Simulation summary

| Crystal | Symmetry | Case | Method | Remark | Result |
|---|---|---|---|---|---|
| single Cu adatom on Cu(110) at −3% biaxial strain | - | - | DFT (PBEsol) | not checked against measurements | surface migration energy by the hopping mechanism, easiest direction 0.261 eV; adatom migration barrier for hopping in the second most favourable direction 1.218 eV |
| gaseous HfEt(NMe2)2 | - | name: bis(dimethylamido)(ethyl)hafnium | r²SCAN-D4//ωB97X-D3(BJ) | not checked against measurements | ionization energy without geometry relaxation 5.81 eV; adiabatic IE with rearrangement upon ionization 5.33 eV; vertical electron affinity (VEA) 0.09 eV |
| CH₂CHCCH₂O* → CHCHCCH₂O* + H* on Ru(10-11) | - | - | RPBE//rev-vdW-DF2 | - | activation barrier relative to the adsorbed reactant 0.31 eV |
| reaction NiCl* → Ni* + Cl* on Ni-terminated δ-Ni2Si(100) (axes b < a < c) | - | - | optB88-vdW//rev-vdW-DF2 | this method puts whole depositions too far uphill | Δ_rE for separately adsorbed species 0.05 eV |
| first transition state in the aqueous cleavage of the Si-O bond of Si(CH3)(OH)2-OSiH3 (a cluster model of a low-k organosilicate) by HO2⁻ (keeping its O-O bond) | - | 3 further explicit waters, etchant at 1 mol/L, associative path; at this point: Si-O forms | ωB97M-V/SMD//B3LYP-D4 | - | Wiberg bond order between the central Si and the leaving O 0.62; partial charge on the central Si from IAO population analysis 1.79 e; IAO charge on the leaving O -1.04 e; forming-bond Si–O Wiberg index 0.20 |
| wurtzite aluminum nitride | No. 186 | Os dopant on an Al site (Os_Al), charge +1, atom: Al with 4 N at 1.88 to 1.99 Å, 4.7 Å from the defect | r2SCAN meta-GGA | - | net Bader charge on Al in the ground state 2.40 e; defect-induced change in the Bader charge on aluminum 0.00 e |
| monolayer MoS2, after replacing 8.6 S per nm² by F | - | 1.40 nm² cell | r²SCAN+rVV10 | a rebuilt layer, which a real surface needn't reach | average Bader charge, before surface modification, on surface Mo atoms that receive 2 added F 1.33 e; average Bader charge on surface Mo atoms with 2 added F, after surface modification 1.39 e; average initial length of the Mo–S back bonds left unbroken by the modification, for surface Mo atoms that bond to 2 added F 2.403 angstrom; mean bond distance from surface Mo carrying 2 added F to its back-bonded S neighbours, intact bonds, after modification 2.407 angstrom |
| SiO₂(101) surface (α-cristobalite) bearing 4.9 OH/nm² as single silanols | - | reaction O-AlMe2* + H2O → O-AlMe(OH)* + CH4 (co-reactant's ligand exchange; following O-H* + AlMe3 → O-AlMe2* + CH4; the grafted Al is bonded to one O and one OH of the surface), 1.63 nm² supercell | ωB97M-V//r²SCAN+rVV10 | r2SCAN+rVV10 missed its lab check on barriers | forward reaction barrier from the adsorbed state 0.99 eV; energy of the transition state above the separated reactants 0.10 eV; reverse activation energy from the adsorbed products 1.23 eV |
| monoclinic HfO₂(-111) hydroxylated to 2.3 bridged and 2.3 terminal OH groups/nm² | - | C atom (bonded to H and 2 C; one of 3 alike) of intact adsorbed pyridine, θ = 0.76 nm⁻² | PBEsol ΔSCF on r²SCAN+rVV10 geometries | not checked against measurements | core-level C 1s binding-energy shift (relative to C bonded to H and 2 C in gaseous pyridine, 1.39 and 1.39 Å from its heavy neighbours) 0.00 eV |
| bare (110) surface of rutile TiO₂ | - | N atom (in C2H6N; bonded to 2 C, and to Ti of the surface) of the adsorbed product of the step Hf(NMe2)4 → Hf(NMe2)3* + NMe2*, θ = 0.87 nm⁻² | r²SCAN ΔSCF on r²SCAN+rVV10 geometries | not checked against measurements; the product may have lower forms | core-level shift (CLS) of N 1s referenced to the N atom with 2 C and one Hf as nearest neighbors in an isolated Hf(NMe2)4 molecule 0.59 eV; N 1s binding-energy shift excluding final-state relaxation (reference: N bonded to 2 C and Hf in the gas-phase Hf(NMe2)4 precursor) 2.29 eV; final-state (FS) term of the N 1s CLS vs. N coordinated by 2 C and Hf in a free TDMAH molecule -1.70 eV |
| BH⁻ formation through loss of neutral NH₃ in DEA to gaseous BH(NH₃) | - | - | ωB97M-V//ωB97X-D3(BJ) | not checked against measurements; a ground state's spin is unsure | E_th (thermochemical, 0 K) 0.54 eV |
| non-crystalline In–Ga–Zn oxide with [In]:[Ga]:[Zn] = 10:1:1 | - | O atom (bonded to 4 In; to 3 In without the defect; 2.99 Å from the defect) at interstitial H (charge -1; as a hydroxyl; nearest metals In at 2.6 Å, In at 2.6 Å, In at 2.6 Å, In at 2.7 Å and In at 3.4 Å) | r2SCAN meta-GGA | such values missed their lab check; a learned potential made the glass; it may ionize in a larger cell; metals trap two of the electrons, and in HSE06 such forms are almost never as stable as charge +1 | ¹⁷O QCC (C_Q) -3.16 MHz; η (EFG) 0.57 |
| Si(111) with one H bonded to every outermost Si atom | - | etch step (*Si)GeH2Cl + HF(g) + H2O(g) → *SiH + GeH2ClF(g) + H2O(g) (HF breaking the last Ge-Si back bond, with H2O as the proton's relay), 1.15 nm² supercell | ωB97M-V//r²SCAN+rVV10 with a CCSD(T) cluster correction | not checked against measurements | E_ads of both molecules together before reaction (negative if bound) -0.71 eV; reaction energy from the separated reactants to the separated products 0.04 eV; reaction energy from the separated reactants to the adsorbed products, before desorption -0.49 eV; desorption energy of the two gaseous products together 0.53 eV |
| indium-doped Si₃Ge (P-4m2) containing 3.8×10²⁰ cm⁻³ of substitutional In_Si (1.04% of that sublattice) | - | ordered alloy, periodic array of neutral dopants, site beside 2 Si and 2 Ge, at the undoped r2SCAN lattice, site symmetry mm2 | r2SCAN meta-GGA | not checked against measurements; another form is close in energy, and other methods may prefer it | spin–orbit coupling (SOC) contribution to the depth of E_F below the valence band top for the pure host with rigid bands at the same hole density 0.036 eV |
| cyclo[C(CC)CCHCHCHCH](ads) on Mo(111) | - | - | r²SCAN+rVV10//rev-vdW-DF2 | the same calculation in rev-vdW-DF2 missed its lab check | ΔE_f [CH₄(g)/H₂(g) reference] 7.97 eV |
| ZrO₂:Ga (6.25 cat%) in the monoclinic P21/c phase with compensating V_O on 1.56% of sites | - | coherent with the (001) plane of the polar phase at -3% biaxial strain, in its own most stable orientation, one SQS supercell (Zr₃₀Ga₂O₆₃) | DFT (PBEsol) | not checked against measurements | minimum pseudocubic lattice parameter 4.890 angstrom; median of the three pseudocubic lattice parameters 5.090 angstrom; longest edge of the pseudocubic cell 5.418 angstrom |